Calculated properties

## zirconium at the Σ9 (221)[1-10] symmetric tilt grain boundary in bcc molybdenum, solute on the Mo site 1.1 Å away from the interface plane, boundary area of 0.89 nm² per solute atom
r²SCAN results
remark: this method missed its lab check
segregation energy from a substitutional site in bulk Mo (negative if bound): -0.58 eV